DFT results

formula  case  method  remark  result
the Σ5 (210)[001] symmetric tilt grain boundary in fcc Rh  -  PBEsol  not checked against measurements  ideal work of separation 4.48 J/m2
junction of two bcc W(110) electrodes separated by F at 7 atoms per nm²  listed from the bottom up, close-packed rows parallel  RPBE  the same calculation in r2SCAN missed its lab check; an idealized interface; the parted faces rebuild  W_sep at the weakest cut 2.28 J/m2
the Σ13 (111) twist grain boundary in fcc Al  -  PBEsol  not checked against measurements  ideal work of separation 1.68 J/m2
Σ75 (7-51)[11-2] symmetric tilt grain boundary in CsCl-type NiAl  -  PBEsol  not checked against measurements; the cut leaves faces that lie above the crystal's plain ones; may depend on the cell's size  ideal work of separation 3.10 J/m2